Q: What does DFT (r2SCAN) give for Nb2Mo2O11 (Pmn21, orthorhombic)?
A: The calculated E_gap is 2.1 eV.

Q: What does DFT (r2SCAN) give for Ba2OsO6 (P-3m1, trigonal)?
A: The calculated direct gap E_g^dir is 1.53 eV.